[r2SCAN+rVV10] non-polar orthorhombic (Pbcn) HfO2 with In on 12.5% of the cation sites and Nb on 12.5% of the cation sites, stress-free, one quasi-random Hf24In4Nb4O64 cell: mean net Bader charge of In = 2.03 e, mean net Bader charge of Hf = 2.74 e, mean net Bader charge of Nb = 2.90 e, mean net Bader charge of O = -1.33 e
[r2SCAN+rVV10] P42/nmc-phase Hf0.5Zr0.5O2 whose cation sites are 18.8% In and whose O sites are 4.69% vacant, the vacancies compensating the dopant, σ = 0, single SQS configuration, Hf13Zr13In6O61 (remark: the tetragonal cell is distorted, and is tetragonal only on average; nearer to cubic than to tetragonal): mean net Bader charge of In = 2.00 e, mean net Bader charge of Hf = 2.73 e, mean net Bader charge of Zr = 2.69 e, mean net Bader charge of O = -1.35 e